First-principles data

Q: What does HISS give for V_Si near the SiO2/4H-SiC(1-100) interface (in 4H-SiC, 5.6 Å from interface 2, site coordinated by 4 C) (remark: one site in one model; the defect moves or rebonds away from this site; the same calculation in HSE06 missed its lab check)?
A: The transition level above valence band of 4H-SiC (+2/+1) is 1.47 eV and the transition level above valence band of 4H-SiC (+1/-1) is 2.21 eV.